Calculated properties

FrLuSe2 (R-3m) by HSE12s → computed band-gap energy 2.69 eV
W5Mo7 (C2/m, No. 12) by EAM (force field) (remark: without LO-TO splitting) → top zone-centre optical mode 275 1/cm
CaCu4Zn4 (100) (I4/m, No. 87), 8.2 Å film by GGA-PBEsol (remark: doubtful: the cells may differ in a second way, such as a distortion that only some of them made, so their differences needn't come from the stated change) → work function φ 3.80 eV
In2ZrTe3 (010) (C2/m, No. 12), 6.4 Å film by PET-OMat-S (machine-learned potential) → γ_surf 0.49 J/m2
LaPd2GeSb (110) (P4/nmm, No. 129), 8.9 Å film by HSE12 (remark: doubtful: it includes the strain energy of another functional's geometry) → γ_surf 1.12 J/m2
Rb2AgBr3Cl (Amm2, No. 38) by HSE06 hybrid DFT → formation energy per atom -1.27 eV atom⁻¹
VGeSb (100) (P4/nmm, No. 129), 5.4 Å film by HSE06 hybrid DFT (remark: doubtful: it includes the strain energy of another functional's geometry) → γ_surf 1.17 J/m2
CaCo2Si2N (I4/mmm, No. 139), P_N defect, 1 in 5 by r2SCAN meta-GGA → energy of substitution 2.49 eV
scandium dioxide (ScO2) (C2/m, No. 12), (010) surface, 5.0 Å film by r2SCAN meta-GGA → γ_surf 1.64 J/m2
ScPdAg (001) (Cmcm, No. 63), 10.7 Å film by GGA-PBEsol → γ_surf 1.51 J/m2
LiRuF6 (P312, No. 149), neutral Xe_i defect, 24-atom cell, from the pure elements by GGA-PBEsol → energy of formation 4.25 eV
GdFeO3-type lanthanum titanium trioxide, Cl_O defect (4-fold site), 1 in 24 by r²SCAN+D3(BJ)-ATM → DOS within ~0.4 eV of EF 0.508 states/eV per atom